Al1 N1 Sc3 (P6_3/mmc) by HSE -> density of states within about 0.2 eV of the Fermi level 0.622 states/eV per atom, shear modulus (Hill average) 59.17 GPa, Young's modulus (Hill average) 145.0 GPa, elastic constant C11 197.2 GPa, elastic constant C12 42.14 GPa, elastic constant C13 25.60 GPa; vs measured: Al1 N1 Sc3 (cubic, Pm-3m): Young's modulus 249 GPa
Ba1 Ge1 Sn1 Sr1 (Amm2) by MS-B86bl -> density of states within about 0.2 eV of the Fermi level 0.325 states/eV per atom, mean Fermi velocity 4.373 10⁵ m/s
SrIrCuZn (R3m), -1.5% uniaxial strain along [1-100] by r²SCAN+SOC -> density of states within about 0.2 eV of the Fermi level 0.422 states/eV per atom, mean Fermi velocity 4.741 10⁵ m/s, energy relative to the unstrained cell 2.185 meV/atom, uniaxial stress, positive in tension -2.183 GPa
YV2Al4 (I4/mmm) by mBEEF -> density of states within about 0.2 eV of the Fermi level 0.550 states/eV per atom
Au3InSb2 (I4/mmm), +1.8% shear strain between [100] and [001] by vdW-DF3-opt2 -> density of states within about 0.2 eV of the Fermi level 0.421 states/eV per atom
rock-salt InN (Fm-3m) by vdW-DF3-opt2 -> density of states within about 0.2 eV of the Fermi level 0.048 states/eV per atom
In1 P1 Y2 (R-3m) by SG4 (remark: doubtful: the average over energy may be far from the value at the Fermi level itself, and can even change the other way) -> density of states within about 0.2 eV of the Fermi level 0.512 states/eV per atom
C15 NbCo2, +2% uniaxial strain parallel to [111] by r²SCAN+SOC -> density of states within about 0.2 eV of the Fermi level 1.495 states/eV per atom, energy relative to the unstrained cell 5.325 meV/atom, uniaxial stress, positive in tension 6.664 GPa
Ba1 Cu1 Ge1 Sr1 (R3m) by HISS -> density of states within about 0.2 eV of the Fermi level 0.485 states/eV per atom, mean Fermi velocity 3.268 10⁵ m/s
As1 Ga1 La2 Pd2 (P-6m2) by GGA-PBEsol -> density of states within about 0.2 eV of the Fermi level 0.779 states/eV per atom, shear modulus (Hill average) 21.92 GPa, Young's modulus (Hill average) 60.86 GPa, elastic constant C11 157.7 GPa, elastic constant C12 100.4 GPa, elastic constant C13 65.92 GPa
Au7 Sn1 (Fm-3m), lattice fixed to that of Pt7Sn by HSE12s -> density of states within about 0.2 eV of the Fermi level 0.263 states/eV per atom
Ag1 As1 Se1 (P-3m1) by OFR2 -> density of states within about 0.2 eV of the Fermi level 0.387 states/eV per atom